Simulation summary

At the PET-OMat-S (machine-learned potential) level, Ca2LaSc (P4mm) shows a bulk modulus of 23 GPa.